According to r²SCAN, NaCaGaH6 (F-43m) has a ρ$_{calc}$ of 2.56 g/cm³, a formation energy ΔE$_{cp}$ relative to the most competing phases of 126 meV atom⁻¹ and a cohesive energy of 2.43 eV per atom.
At the PBE level, KPbLuF6 (Cmc21) shows a ρ$_{calc}$ of 6.30 g/cm³, a formation energy ΔE$_{cp}$ relative to the most competing phases of 41 meV atom⁻¹ and a cohesive energy of 4.84 eV per atom.
According to r²SCAN, C2 Na2 Pt1 (P-3m1) has a ρ$_{calc}$ of 4.87 g/cm³, a formation energy ΔE$_{cp}$ relative to the most competing phases of -6 meV atom⁻¹ and a cohesive energy of 4.75 eV per atom.
At the r2SCAN+rVV10 level, alpha-dipotassium ditelluride shows a ρ$_{calc}$ of 3.31 g/cm³, a formation energy ΔE$_{cp}$ relative to the most competing phases of 22 meV atom⁻¹ and a cohesive energy of 2.71 eV per atom.
According to r2SCAN+rVV10, Au3 Br1 Se2 (Cmcm) has a ρ$_{calc}$ of 9.26 g/cm³, a formation energy ΔE$_{cp}$ relative to the most competing phases of 40 meV atom⁻¹ and a cohesive energy of 3.14 eV per atom.
At the r2SCAN+rVV10 level, Cd3Sb2 (P42/nmc) shows a ρ$_{calc}$ of 6.36 g/cm³, a formation energy ΔE$_{cp}$ relative to the most competing phases of 22 meV atom⁻¹ and a cohesive energy of 1.96 eV per atom. Experiment gives Cd3Sb2 (monoclinic) a density of 7.07 g/cm³.
At the r²SCAN level, Cd1 Li4 S7 Sn2 (Cc) shows a ρ$_{calc}$ of 3.15 g/cm³, a formation energy ΔE$_{cp}$ relative to the most competing phases of 1 meV atom⁻¹ and a cohesive energy of 3.50 eV per atom. Experimentally, Cd1 Li4 S7 Sn2 (Cc) has a density of 3.208 g/cm³ (monoclinic, X-ray density).
According to PBE+D3, monoclinic disilver carbonate has a ρ$_{calc}$ of 6.02 g/cm³. Experimentally, Ag2CO3 (P21/m) has a density of 6.08 g/cm³ (298 K).